1. intermediate in the aqueous oxidation of InCl<sub>2</sub>(H<sub>2</sub>O)-SbH<sub>2</sub> (a cluster model of InSb) by Br<sub>2</sub> at the In-Sb bond, 3 further explicit waters, etchant at 1 mol/L, multistep oxidation; at this point: with the bond whole and no new group other than water on the metal after the oxidant has split: B3LYP-D4/C-PCM In–Sb distance to the leaving group 3.124 Å
2. zinc-blende CdTe, As on the Te site, spin state with total moment 1 μB for defect charge 0 and 0 μB for defect charge -1: DD-r2SCAN (remark: one charge is never the lowest (negative U); from an extrapolated curve; such barriers missed their lab check, and real ones can be far lower) ΔE<sub>b</sub> for electron capture, q = 0 (classical, from potential energy curves along the configuration coordinate) 0.83 eV, classical barrier to hole trapping by the defect in charge state -1, from configuration-coordinate curves 0.04 eV, Marcus barrier for hole capture in charge state -1 0.01 eV
3. SiBr<sub>2</sub>Cl<sub>2</sub>* dissociation to SiBr<sub>2</sub>Cl* + Cl* over Si-terminated HfSi(210) (lattice constants b < c < a): harmonic transition-state theory on RPBE//rev-vdW-DF2 (remark: the saddle is mainly another motion than the bond's breaking) base-10 logarithm of the per-site reverse rate constant in s⁻¹ at 300 °C and unit coverages -9.2, log10 of the fraction of gas-phase collisions with the surface that lead to reaction at 300 °C -9.2
4. hexagonal NbSi<sub>2</sub> (space group P6<sub>2</sub>22), Pt on the Si site, chemical-potential range limited by precipitation of the pure elements or by vacancies forming spontaneously, without other compounds as competing phases: RPBE on r2SCAN geometries (remark: not checked against measurements) solution energy of Pt under Nb-rich conditions, relative to bulk Pt -0.04 eV, solution energy of Pt under Si-rich conditions, relative to bulk Pt 0.75 eV